Computed values

We ran r2SCAN+SOC on Sn2Ga4TeS (space group I-4) and found that its alloy formation enthalpy from the I-42d parent compounds Ga2SnTe and Ga2SnS is 12.56 meV atom⁻¹.